Simulation summary

[PBEsol] Mn3Zn2O8 (space group No. 186), neutral vacant O site (Va_O) (next to 2 Mn and 1 Zn), 26 atoms per supercell: mean outward shift of the defect site's first shell of neighbours = 0.162 Å, largest shift of a host atom = 0.253 Å
[r2SCAN] HfMoN2 (space group P-6m2), neutral Mo vacancy, 32-atom cell: mean outward shift of the defect site's first shell of neighbours = 0.179 Å, largest shift of a host atom = 0.326 Å
[PBEsol] Co3SeSi2S (space group No. 160), neutral Co antisite on the Si site (Co_Si) (8-fold site), 28 atoms per supercell: mean outward shift of the defect site's first shell of neighbours = 0.034 Å, largest shift of a host atom = 0.220 Å
[PBEsol] HfZr3O8 (space group Pmm2), neutral Hf-on-Zr antisite (site 1 of 2), 24-atom cell: mean outward shift of the defect site's first shell of neighbours = -0.016 Å, largest shift of a host atom = 0.017 Å
[PBEsol] AuPt (space group No. 123), neutral vacant Au site (Va_Au), 32 atoms per supercell: mean outward shift of the defect site's first shell of neighbours = -0.057 Å, largest shift of a host atom = 0.091 Å
[PBE] Ti4HfC2N3 (space group No. 8), neutral vacant N site (Va_N) (site 1 of 3), 30 atoms per supercell: mean outward shift of the defect site's first shell of neighbours = 0.086 Å, largest shift of a host atom = 0.126 Å
[PBE] Ga2Cu2SSe3 (space group No. 5), neutral vacant Ga site (Va_Ga), 32 atoms per supercell: mean outward shift of the defect site's first shell of neighbours = -0.096 Å, largest shift of a host atom = 0.179 Å
[PBEsol] ZnSiN2 (space group P3m1), neutral Zn vacancy, under -0.75% of biaxial strain in the (0001) plane (on the ordered crystal's own axes), 36-atom cell: mean outward shift of the defect site's first shell of neighbours = -0.015 Å, largest shift of a host atom = 0.081 Å
[PBEsol] Pb5SnS4Se2 (space group P1), neutral Pb vacancy (site 4 of 5), 36-atom cell: mean outward shift of the defect site's first shell of neighbours = 0.095 Å, largest shift of a host atom = 0.171 Å
[PBE] SnGeSi4N8 (space group No. 160), neutral vacant N site (Va_N) (next to 1 Ge and 3 Si), 28 atoms per supercell: mean outward shift of the defect site's first shell of neighbours = 0.039 Å, largest shift of a host atom = 0.093 Å
[PBEsol] Mg2CdZn3O6 (space group P3m1), neutral O vacancy (site 2 of 6), 48-atom cell: mean outward shift of the defect site's first shell of neighbours = -0.019 Å, largest shift of a host atom = 0.201 Å
[PBEsol] NiCdO2 (space group No. 166), neutral vacant Ni site (Va_Ni), 28 atoms per supercell: mean outward shift of the defect site's first shell of neighbours = 0.277 Å, largest shift of a host atom = 0.292 Å
[PBE] AlY3Sc2N6 (space group No. 10), neutral vacant N site (Va_N) (next to 4 Sc and 2 Y), 24 atoms per supercell: mean outward shift of the defect site's first shell of neighbours = 0.068 Å, largest shift of a host atom = 0.180 Å
[PBE] ZnSc2GeO6 (space group No. 146), neutral Zn antisite on the Sc site (Zn_Sc) (site 1 of 2), 40 atoms per supercell: mean outward shift of the defect site's first shell of neighbours = 0.003 Å, largest shift of a host atom = 0.166 Å
[r2SCAN] fcc La (space group Fm-3m), neutral La vacancy, 36-atom cell (remark: doubtful: the cell, or its vacuum, may be too small for this result): mean outward shift of the defect site's first shell of neighbours = 0.058 Å, largest shift of a host atom = 0.125 Å
[PBE] Ti4CN3 (space group No. 166), neutral vacant C site (Va_C), 32 atoms per supercell: mean outward shift of the defect site's first shell of neighbours = 0.083 Å, largest shift of a host atom = 0.084 Å